Simulation summary

[r2SCAN+U] CoSr2F6 in #14: minimum cobalt–fluorine bond distance d_min = 1.99 Å, minimum strontium–fluorine bond distance d_min = 2.46 Å
[r2SCAN meta-GGA] MgRb2O2 in #72: energy spacing of the two uppermost valence bands = 0.30 eV
[HSE06 hybrid DFT] Bi2Sn3S6 in C2/m: computed smallest direct gap = 0.47 eV, computed band gap including spin-orbit coupling = 0.00 eV
[r2SCAN meta-GGA] Ga16Ir3La4 in #123: minimum iridium–gallium bond distance d_min = 2.56 Å, nearest-neighbour spacing d(Ga–Ga) = 2.62 Å, minimum lanthanum–gallium bond distance d_min = 3.10 Å